[HSE06] tetragonal MgRu3Si2 [P4/mmm]: theoretical band gap = 0.0 eV